Computed values

1. DyLiCs₂Br₆ (P4/mmm, #123): PBEsol magnetic moment 0.50 μB/atom
2. Ni₅Fe(110) (P4/mmm, #123), slab thickness = 6.9 Å: HSE06 magnetic moment 1.25 μB/atom
3. matlockite-type GdOCl(100), slab thickness = 3.9 Å: HSE06 magnetic moment 2.33 μB/atom
4. LaCo2As2 (I4/mmm), (101) surface, 3.7 Å film: WC magnetic moment 0.16 μB/atom
5. AuURbSe₃ (Cmcm, #63): r2SCAN+SOC magnetic moment 0.32 μB/atom
6. Ni₂MnW(100) (I4/mmm, #139), slab thickness = 7.1 Å: HSE06 magnetic moment 0.72 μB/atom
7. Co₂DySi₂ (I4/mmm, #139): HISS magnetic moment 1.01 μB/atom
8. PtCo₂(100) (C2/m, #12), slab thickness = 3.9 Å: r²SCAN magnetic moment 1.58 μB/atom
9. Cu₈Co(110) (I4/mmm, #139), slab thickness = 10.6 Å: LDA magnetic moment 0.12 μB/atom
10. MnCuIn2 (P4/mmm): HISS (remark: doubtful: it relaxed to a cell whose proportions differ from the given one's by over 8%) magnetic moment 1.06 μB/atom
11. MnFe2Ga (Immm), (010) surface, 6.0 Å film: HSE06 magnetic moment 2.35 μB/atom
12. Ni₂PtCo₂(001) (C2/m, #12), slab thickness = 4.0 Å: HSE06 (remark: doubtful: the run may have ended in a false, metastable or unconverged electronic or spin state) magnetic moment 1.31 μB/atom
13. NiCo₂Rh(11-20) (P3m1, #156), slab thickness = 3.8 Å: PBEsol magnetic moment 1.32 μB/atom
14. CoFe₂Mn₃(010) (Cmm2, #35), slab thickness = 3.9 Å: r²SCAN magnetic moment 3.36 μB/atom
15. Mn₆MoTi₅, (001) slab, film thickness ~12 Å, {110}-oriented with respect to the parent cubic axes, Hf in place of the outermost Ti: AM05 magnetic moment 0.35 μB/atom
16. YFe2GeP (I4mm), (100) surface, 3.9 Å film: HSE06 magnetic moment 0.99 μB/atom
17. Pd2Ni3 (R-3m), (10-11) surface, 6.8 Å film: vdW-DF2 magnetic moment 0.52 μB/atom
18. Co₄RhIr₃(11-20) (R3m, #160), slab thickness = 4.0 Å: r²SCAN (remark: doubtful) magnetic moment 0.91 μB/atom
19. Rh₃FeSc₄(100) (I4/mmm, #139), slab thickness = 11.2 Å: PBEsol magnetic moment 0.10 μB/atom
20. ZnCoIr₂(100) (I-4m2, #119), slab thickness = 9.2 Å: HSE06 magnetic moment 0.49 μB/atom
21. PdNi₃Co₁₂ (P-6m2, #187): r²SCAN magnetic moment 1.52 μB/atom
22. AgCrTe2 (R-3m), (11-20) surface, 7.9 Å film: LDA magnetic moment 0.76 μB/atom
23. VWTa₂S₈ (Pmm2, #25): rVV10 magnetic moment 0.15 μB/atom
24. CrLaF₆(001) (Fm-3m, #225), slab thickness = 12.6 Å: PBEsol magnetic moment 0.38 μB/atom